Formula	Case	Theory	Remark	Mean bond length ⟨r⟩ of the stretching bonds [Å]
(101) surface of α-cristobalite SiO2 with 4.9 Q³ silanols/nm²	band of the O-H stretch of hydrogen-bonded OH bonded to Si (one mode per cell) at the reacting site after the step O-HfBr3* + NH3 → O-HfBr2(NH2)* + HBr (earlier: HfBr4 binds at O-H and loses Br as HBr), simulation cell of 1.6 nm²	DFT (PBEsol)	another conformer than in r2SCAN+rVV10; the product may have lower forms	1.024